Calculated properties

diamond cubic Si in Fd-3m, interstitial C next to interstitial F, in its lowest form at each charge / HSE06 hybrid DFT / lowest of the three principal elastic dipole components, charge -1, Fermi level pinned to the VBM (positive = lattice dilation): -0.8 eV / elastic dipole P_mid (intermediate eigenvalue, positive for outward expansion of the crystal), charge -1, EF = VBM: 7.0 eV / maximum eigenvalue of the elastic dipole tensor Pij for q = -1 and EF = E_VBM (positive = expansive): 19.0 eV
polar orthorhombic (Pca21) HfO2 with Er on 6.25% of the cation sites and compensating vacancies on 1.56% of the O sites, stress-free boundary conditions, one quasirandom Hf30Er2O63 simulation cell, whole-cell polarization switching that swaps polar and spacer layers / r2SCAN+rVV10 / mean anion displacement between the two polarization states, relative to the cations: 0.543 Å / effective anion charge averaged over the switching path: -1.94 e
beta-silicon nitride, In on the Si site, q = -3, In displaced from the lattice site on relaxation, similar to a vacancy–interstitial complex / HSE06 (partly with r2SCAN force constants) + T-matrix (remark: not checked against measurements; the defect's scattering is probably a little low; a weak resonance can come from the cell's size; this method makes the pure crystal's conductivity far too high) / frequency of resonant phonon scattering: 2.7 THz
the gas-phase reaction HfH → Hf + H / CCSD(T)//PBE0-D3(BJ) (remark: not checked against measurements; spin-orbit coupling is treated only roughly) / bond dissociation enthalpy at 298 K: 246.9 kJ/mol
titanium mononitride in No. 225, relaxed [111] tensile loading at a fixed hydrostatic pressure of 4 GPa, with the pressurized crystal as the stress and strain reference / r2SCAN meta-GGA / strain enthalpy at 15% tensile strain: 275.1 meV atom⁻¹
Hf-doped wurtzite Al0.75Sc0.25N with Hf on 6.25% of cation sites and charge-compensating vacancies on 2.08% of cation sites, (0001) film, -2% biaxial strain, one Al32Sc12Hf3N48 SQS, single-domain / DFT (PBEsol) (remark: the same calculation in r2SCAN+rVV10 missed its lab check) / effective piezoelectric coefficient d33,f of a clamped film along the film normal: 10.82 pm/V
zinc-blende SiGe in No. 216, Cu on the Si site, an ordered alloy, charge 0, spin 1/2, about Cs symmetry, nucleus: Ge with 1 Cu at 2.39 Å and 3 Si at 2.39 to 2.40 Å, with the most spin / HSE06 hybrid DFT (remark: not the lowest state that a search found; not HSE06's ground state; probably depends on the cell's size; a mean over unlike nuclei or directions; sensitive to the k-mesh; rough, as it's sensitive to the k-mesh; the isotropic part lacks core polarization) / ⁷³Ge Fermi contact hyperfine interaction: -62.5 MHz / ⁷³Ge axial hyperfine parameter b (defined by A∥ = a + 2b): -12.8 MHz
solid Mo(dmamp)2(NtBu)2, molecular crystal, space group P-1, 2 formula units per primitive cell, hypothetical packing copied from the W analogue / rev-vdW-DF2 / density: 1.250 g/cm^3